Computed values

Q³ α-cristobalite SiO₂(101) surface (4.9 SiOH nm⁻²), band of the rock of CH3 bonded to C (mixed with the C-C stretch of CH3 bonded to C; 2 modes per cell) at the reacting site before the step O-Ru(EtCp)* + N2H4 → O-Ru(NHNH2)* + EtCpH (earlier: Ru(EtCp)(dmpd) binds at O-H and loses dmpd as Hdmpd; dmpd = 2,4-dimethylpentadienyl), computational cell 1.6 nm² in area; rev-vdW-DF2 (remark: not checked against measurements); infrared intensity per cell for polarization perpendicular to the surface: 2.6 km/mol